At the HISS level, a (010)-oriented film of AgCo2NiF8 (≈10-Å-thick layer with the outermost F substituted by H, indices in the ordered crystal's lattice basis) shows a largest spin moment on one atom of 2.743 μB.